Q: What does MACE-MPA-0 (machine-learned potential) give for cubic LaZn [Pm-3m, No. 221]?
A: The G_VRH is 21.90 GPa, the Young's modulus (Voigt–Reuss–Hill average) is 56.32 GPa, the elastic stiffness constant C11 is 61.24 GPa, the elastic stiffness constant C12 is 35.02 GPa, the elastic stiffness constant C44 is 30.89 GPa and the Poisson's ratio (Hill) is 0.285.

Q: What does DFT-PBEsol give for WZ AlAs?
A: The G_VRH is 37.85 GPa, the Young's modulus (Voigt–Reuss–Hill average) is 96.68 GPa and the total energy per atom referenced to the zinc-blende (B3) structure is 4.88 meV/atom.
Experimentally, AlAs (F-43m) has a shear modulus of 44 GPa and a Young's modulus of 116 GPa.

Q: What does DFT-PBEsol give for tetragonal Ag2HgSiTe4 [I-42m, No. 121]?
A: The G_VRH is 14.56 GPa, the Young's modulus (Voigt–Reuss–Hill average) is 39.71 GPa, the elastic stiffness constant C11 is 60.83 GPa, the elastic stiffness constant C12 is 41.14 GPa, the elastic stiffness constant C13 is 43.18 GPa and the elastic stiffness constant C33 is 58.83 GPa.

Q: What does PET-OMat-S (machine-learned potential) give for trigonal CdCu3O4 [P3m1, No. 156]?
A: The G_VRH is 8.33 GPa, the Young's modulus (Voigt–Reuss–Hill average) is 24.41 GPa, the elastic stiffness constant C11 is 132.6 GPa, the elastic stiffness constant C12 is 101.8 GPa, the elastic stiffness constant C13 is 99.80 GPa and the elastic stiffness constant C33 is 190.8 GPa.